Computed values

cubic double perovskite OsLuBa2O6 (100) by r²SCAN (remark: may be polar) -> surface formation energy 1.26 J/m2
PdSe (210) (P4_2/m) by r²SCAN -> surface formation energy 0.78 J/m2
CdIn4As4Se (R3m) by HSE06 -> phonon thermal conductivity along a at 300 K from the BTE with HSE06 force constants 11.68 W m⁻¹ K⁻¹, b-axis lattice thermal conductivity at 300 K (HSE06, phonon BTE) 11.68 W m⁻¹ K⁻¹, BTE-predicted c-direction phonon thermal conductivity κph at 300 K in HSE06 8.73 W m⁻¹ K⁻¹, MFP below which phonons contribute 50% of κ_lat at 300 K (HSE06, BTE) 237.4 nm, mean phonon thermal conductivity κph at 300 K for isotopically pure material (Boltzmann transport, HSE06) 10.78 W m⁻¹ K⁻¹, HSE06-BTE ratio of four-phonon to total scattering for heat-conducting modes at T = 300 K 18.0 %
Bi2SeS2 (R-3m) by HSE06, with r2SCAN's spin-orbit correction -> calculated photodiode Eg 0.66 eV